Simulation summary

r2SCAN run on CuAl0.893B0.107Se2 in I-42d, random alloy finished: formation energy per atom = -0.7 eV/atom
r2SCAN+rVV10 with HSE06 band edges run on monoclinic CdTe2Zn in Cm, vacancy on the Cd sublattice (V_Cd), 2a site (0.24, 0, 0.74), most favorable growth conditions for the defect finished: energy of defect formation with the Fermi level at the gap centre = 0.70 eV
r2SCAN with HSE06 band edges run on BaV2TeO8 in P21/c, Te on Ba's site (remark: From another starting structure this defect rearranged the whole cell, so a lower form exists, its energies are upper limits, and its levels may be wrong) finished: number of unpaired electrons (q = +4) = 0.00, number of unpaired electrons (q = +2) = 0.00, number of unpaired electrons (q = +1) = 1, number of unpaired electrons (q = 0) = 0.00
r2SCAN run on orthorhombic IrMn5 in Cmmm, (0 0 1) slab, top layer Mn2Ir, then 3 Mn finished: vacuum work function = 4.3 eV
HSE06 run on α-quartz O2Si in P3_221, C incorporated on the O sublattice complexed with interstitial K (C_O–K_i) (remark: C_O–K_i(+3) may not be converged; the host may rearrange around C_O–K_i(+3); shallow levels aren't counted) finished: highest stable charge state = 3 e
HSE06 run on monoclinic Bi10Mo3O24 in C2, Cl incorporated on the O sublattice (Cl_O), 4c site (0.18, 0.14, 0.84) finished: trap level E_t − E_v (+1/0) = 2.48 eV, trap depth E_c − E_t (+1/0) = 1.34 eV
r2SCAN with HSE06 band edges run on orthorhombic As2Fe in Pnnm, vacancy on the As sublattice (V_As) (remark: further charges may be stable) finished: no-phonon line energy for electron trapping by the defect in charge state +2 = 0.80 eV, relaxation energy for electron capture in charge state +2 = 0.11 eV, mean phonon energy ħω for electron capture at q = +2 = 35 meV, lower bound to the Huang-Rhys S factor for electron capture at a centre in charge state +2 = 3.2, classical energy barrier to non-radiative electron capture by the defect in charge state +2 = 1.04 eV, peak emission energy E_em for electron capture at charge +2 (if radiative) = 0.69 eV
r2SCAN run on orthorhombic Hf3P3Pd4 in Pnma, (1 0 0) slab, top layer HfP, then Hf finished: half the trace of the surface stress tensor (tensile positive) = 2.7 N/m
r2SCAN with HSE06 band edges run on triclinic Al2Ru3Si3 in P-1, vacancy on the Al sublattice (V_Al), 2i site at (0.42, 0.67, 0.06), under the growth conditions most favorable for the defect finished: energy of defect formation with the Fermi level at the gap centre = 1.07 eV
r2SCAN+rVV10 with HSE06 band edges run on orthorhombic AlAuSe2 in Ibam, Al interstitial (Al_i) finished: number of unpaired electrons (q = +2) = 1, number of unpaired electrons (q = +1) = 0.00, number of unpaired electrons (q = 0) = 1, number of unpaired electrons (q = -1) = 0.00, number of unpaired electrons (q = -2) = 1
r2SCAN run on tetragonal Ni2ScSi2 in I4/mmm, (1 0 1) slab, top layer Ni, then Si finished: vacuum work function = 4.9 eV
r2SCAN run on double perovskite BaLaMn2O6, (1 0 0) slab, top layer BaLaO2, then Mn2O4 finished: vacuum work function = 1.8 eV
r2SCAN run on orthorhombic CaO5Ti2 in Pbam, (0 1 0) slab, top layer a half-occupied layer of Ti2O2, then O, from the bulk band edges finished: E_vac − E_CBM = 4.8 eV
r2SCAN+rVV10 run on hexagonal antiperovskite Ba3NSb, (10-11) slab, top layer a half-occupied layer of N, then 2 Ba, from the bulk band edges finished: E_vac − E_CBM = 1.4 eV
r2SCAN with HSE06 band edges run on orthorhombic Y2TiO5 in Pnma, Zr on Y's site, site 4c at 0.14 0.25 0.56 (remark: further charges may be stable) finished: trap level E_t − E_v (+1/0) = 4.24 eV, trap depth E_c − E_t (+1/0) = 0.94 eV
r2SCAN with HSE06 band edges run on skutterudite Co2Ge3S3, vacancy on the S sublattice (V_S), 18f (0.05, 0.45, 0.1), growth conditions giving the lowest defect formation energy (remark: further charges may be stable) finished: ΔE_f(q = +2) with the Fermi energy at the VBM = 2.59 eV, ΔE_f(q = +1) with the Fermi energy at the VBM = 2.48 eV, ΔE_f(q = 0) with the Fermi energy at the VBM = 2.36 eV, ΔE_f(q = -1) with the Fermi energy at the VBM = 3.23 eV, ΔE_f(q = -2) with the Fermi energy at the VBM = 4.27 eV
r2SCAN+U run on monoclinic Ag2CuF7Fe in C2/c, (1 1 -1) slab, top layer Ag (out of Ag3Fe), then F and F, from the bulk band edges finished: E_vac − E_CBM = 5.2 eV
r2SCAN with HSE06 band edges run on cubic Ge2In6O9Pt in Fm-3m, Eu incorporated on the In sublattice (Eu_In) finished: number of unpaired electrons (q = +2) = 6, number of unpaired electrons (q = +1) = 7, number of unpaired electrons (q = 0) = 8, number of unpaired electrons (q = -1) = 7
r2SCAN with HSE06 band edges run on orthorhombic HgMg3O4 in Cmmm, Cl incorporated on the O sublattice (Cl_O), Wyckoff position 4i (0, 0.24, 0), chemical potentials set by the decomposition products finished: ΔE_f(q = +1) with the Fermi energy at the VBM = 1.70 eV, ΔE_f(q = 0) with the Fermi energy at the VBM = 3.84 eV
r2SCAN run on m-HfO2, C incorporated on the O sublattice complexed with Nb incorporated on the Hf sublattice (C_O–Nb_Hf) finished: E_b (positive = bound) for C_O[+3] + Nb_Hf[+1] ⇌ (C_O-Nb_Hf)[+4] = -0.26 eV, E_b (positive = bound) for C_O[+2] + Nb_Hf[+1] ⇌ (C_O-Nb_Hf)[+3] = 0.31 eV, E_b (positive = bound) for C_O[+1] + Nb_Hf[+1] ⇌ (C_O-Nb_Hf)[+2] = 0.72 eV, E_b (positive = bound) for C_O[-2] + Nb_Hf[+1] ⇌ (C_O-Nb_Hf)[-1] = 1.66 eV, E_b (positive = bound) for C_O[-2] + Nb_Hf[0] ⇌ (C_O-Nb_Hf)[-2] = 0.54 eV, E_b (positive = bound) for C_O[-2] + Nb_Hf[-1] ⇌ (C_O-Nb_Hf)[-3] = -0.39 eV
r2SCAN+rVV10 run on monoclinic SbSe3Sn in P2_1/m, (0 0 1) slab, top layer 2 Se, then Sb finished: vertical relaxation of surface selenium (negative towards the centre of the slab) = 0.00 Å
r2SCAN+rVV10 run on tetragonal AlI2Pd5 in I4/mmm finished: exfoliation energy normalised by in-plane area = 24.6 meV Å⁻², exfoliation energy per atom = 50 meV per atom, monolayer density of states at the Fermi level = 0.23 per eV per atom, monolayer work function = 4.65 eV, layer height h from lowest to highest nucleus = 7.23 Å
r2SCAN run on tetragonal BaGe2Mg2 in I4/mmm, (0 0 1) slab, top layer a half-occupied layer of Ba, then Ge finished: vacuum work function = 2.4 eV
r2SCAN+rVV10 run on tetragonal AsKMn in P4/nmm, (0 0 1) slab, top layer K, then As (remark: The ionisation energy lies outside the usual range, so it may be wrong) finished: energy separation of unfilled surface states below the conduction-band bottom = 0.81 eV, half the trace of the surface stress tensor (tensile positive) = 0.5 N/m
HSE06 run on monoclinic BaIr2Si9 in C2/c, (1 1 1) slab, top layer BaSi, then 4 Si, from the bulk band edges finished: E_vac − E_CBM = 3.1 eV
r2SCAN with HSE06 band edges run on tetragonal AlCl4Cu in P-42c, Mg incorporated on the Cu sublattice (Mg_Cu), defect formation energy minimized over growth conditions finished: ΔE_f(q = +1) with the Fermi energy at the VBM = -0.07 eV, ΔE_f(q = 0) with the Fermi energy at the VBM = 3.57 eV, ΔE_f(q = -1) with the Fermi energy at the VBM = 6.41 eV
r2SCAN+rVV10 run on orthorhombic PbS3Sn in Pnma, (1 0 0) slab, top layer Pb, then S (out of SnS), S, Sn (out of SnS), S, Pb and S finished: vertical relaxation of surface lead (negative towards the centre of the slab) = -0.14 Å
HSE06 run on As2Se3 in Pnma, N on Se's site, site 4c at 0.21 0.25 0.31 (remark: The perfect crystal gains by a distortion that a defect or a carrier set off in another calculation, so it is probably unstable at 0 K, and these numbers are for the undistorted form) finished: trap level E_t − E_v (+1/-1) = 0.22 eV, trap depth E_c − E_t (+1/-1) = 1.05 eV
PBE0 run on rutile GeO2, Ga incorporated on the Ge sublattice complexed with Si incorporated on the Ge sublattice (Ga_Ge–Si_Ge) finished: E_b (positive = bound) for Ga_Ge[0] + Si_Ge[0] ⇌ (Ga_Ge-Si_Ge)[0] = 0.16 eV, E_b (positive = bound) for Ga_Ge[-1] + Si_Ge[0] ⇌ (Ga_Ge-Si_Ge)[-1] = 0.05 eV
r2SCAN run on Cu2O in Pn-3m, Mg on Cu's site next to Na on Cu's site finished: E_b (positive = bound) for Mg_Cu[+1] + Na_Cu[0] ⇌ (Mg_Cu-Na_Cu)[+1] = 0.56 eV
HSE06 run on trigonal F2MgO6S2 in P-3 finished: calculated E_g (1L) = 8.39 eV
r2SCAN+rVV10 run on orthorhombic F5Mn in Pnma, (1 1 0) slab, top layer 2 F, then 3 F, from the bulk band edges (remark: The electron affinity lies outside the usual range, so it may be wrong) finished: E_vac − E_VBM = 9.7 eV